La3Ge2S8I (space group C2/c)
functional: r2SCAN+rVV10
shortest Ge–S distance: 2.19 angstrom
shortest La–S distance: 2.93 angstrom
shortest La–I distance: 3.33 angstrom

TlCa3I8 (space group R-3m)
functional: r2SCAN+rVV10
shortest Ca–I distance: 3.13 angstrom
shortest Tl–I distance: 3.20 angstrom